Zn₃Cr₃O₈ in C2/m, no. 12 by HSEsol -> enthalpy of formation -2.0 eV/atom